Within r²SCAN+rVV10, a short-circuited W(110)/Hf0.5Zr0.5O2(001)/W(110) capacitor with a polar Pca2_1 film (8 cation planes thick, ordered alloy, bcc W strained to fit the film, single domain, polarization counted from cubic fluorite, with Si in place of all the outermost cations at its top interface, polarized toward the top interface, at the interface that the polarization points away from) (remark: not checked against measurements) is found to have an areal density of contacts from the film's Zr to the electrode's W of 13.9 per nm², a shortest length of contacts from the film's Zr to the electrode's W of 2.93 Å and a mean length of contacts from the film's Zr to the electrode's W of 3.40 Å.